Na interstitial at the Si-core 90° basal Shockley partial dislocation in silicon carbide in P63mc, no. 186 (4H polytype, Burgers vector 1/3⟨1-100⟩, line along ⟨11-20⟩, glide plane (0001), core structure: glide set, with the double-period reconstruction, one defect per 12.3 Å of line) was studied in r²SCAN (remark: this method missed its lab check in Si), where its defect–dislocation binding energy for q = +1, positive for attraction equals 1.92 eV.